SiH3SiHSiH3/Si-terminated NbSi2(10-12) with an F precoverage of 16.3 nm⁻² (slab cell with a surface area of 1.53 nm²) was studied in r²SCAN+rVV10//rev-vdW-DF2 (remark: the same calculation in rev-vdW-DF2 missed its lab check on clean surfaces; the surface itself rearranges; the layer rearranges into a lower form than its reference; an adsorbed state may be short-lived; the layer has a lower arrangement that the search missed; may include a further rebuilding of the surface), where its change in adsorption energy from the clean surface (positive if weaker) equals 1.46 eV.
Bi on Ge's site next to S on Ge's site in diamond-cubic Ge (space group Fd-3m) (at the measured lattice, charge 0, spin 1/2, about Cs symmetry, nucleus: S with 3 Ge at 2.31 to 2.67 Å, part of the defect, 2.67 Å from the atom with the most spin) was studied in PBEsol on HSE06 geometries (remark: this charge is never the stable one; sensitive to the k-mesh), where its quadrupole coupling eQVzz/h of ³³S equals 20.1 MHz and its net spin on the atom (in its Voronoi cell) equals 0.116 electrons.